We ran r2SCAN+rVV10 shifted to the HSE06 gap on stannite Ag2CdGeSe4 (I-42m) and found that its refractive index for 589 nm light polarised normal to the c axis is 2.97 and its refractive index at 589 nm for light polarized along c is 3.19.
We ran r2SCAN+rVV10 on NaCaScBr6 (P-31c) and found that its average atomic basin volume of sodium from Bader analysis is 9.9 Å3, its average atomic basin volume of calcium from Bader analysis is 13.6 Å3, its average atomic basin volume of scandium from Bader analysis is 10.3 Å3 and its average atomic basin volume of bromine from Bader analysis is 39.5 Å3.
We ran r²SCAN on AgCa6Zn5 (#65) and found that its spectral width of the indefinite-permittivity range is 0.00 eV and its average interband ε₂ between 800 and 2500 nm is 12.
When Ba3H8Mg (#186) is calculated with r²SCAN, the E_hull is 55 meV atom⁻¹, the atomization energy per atom is 2.74 eV/atom and the volumetric mass density is 4.08 g cm⁻³.
When C6CrK3N6 (#14) is calculated with r²SCAN, the a-axis electron effective mass is 2.0 m_e, the electron mass parallel to the b-axis is 5.5 m_e and the out-of-plane (⊥ ab) electron effective mass m* is 5.8 m_e.
When Ru2SiTi (#123) is calculated with r²SCAN, the interband imaginary permittivity ε″ at 3 eV is 27 and the interband imaginary permittivity ε″ at 5 eV is 15.
We ran r²SCAN on cubic double perovskite CdO6Sr2W and found that its modulus of elasticity in shear is 49.7 GPa, its Young's modulus E is 133 GPa, its negative ratio of transverse to axial strain is 0.34, its volumetric mass density is 6.77 g cm⁻³, its bulk modulus is 141 GPa and its universal anisotropy factor AU is 0.86.
We ran r2SCAN+rVV10 on AsCe2Te3 (#115) and found that its formation energy per atom is -1.47 eV/atom.